We ran r2SCAN+SOC on the (11-20) surface plane of TaW3N4 (#187) (d_slab = 4.3 Å) and found that its mean density of states in a window of roughly ±0.2 eV centred on EF is 0.584 states/eV per atom.

When K3RbCd2Cl4Br4 (#38) is calculated with MS1, the cell volume per atom is 33.2 A^3/atom.

We ran DFT-r2SCAN on neutral interstitial Cu (Cu_{i}) in Cu6BiO8 (#225) (30-atom supercell, referenced to the pure elements) and found that its ΔEf is 1.96 eV.

We ran HISS+SOC on the (100) surface plane of Al5P4Sb (#82) (d_slab = 13.3 Å) and found that its valence band maximum below the vacuum level is 5.53 eV.

We ran DFT-PBEsol on K2NaI3 (#71) and found that its transverse acoustic velocity vT in polycrystalline form is 1.427 km s⁻¹ and its ΘD (elastic) is 139.1 K.

When Cd replacing Ag (CdAg) in AgAl4 (#139) (substitution level 1/5) is calculated with r2SCAN+rVV10 (remark: doubtful), the mean density of states in a window of roughly ±0.4 eV centred on EF is 0.330 states/eV per atom.

When CsCrVCl6 (P312) is calculated with BLYP+U, the largest atomic spin magnetic moment is 3.028 Bohr magnetons.

We ran DFT-r2SCAN on Ag4CuIn3 (P3m1) and found that its unit-cell parameter a is 3.097 Å and its c is 18.25 Å.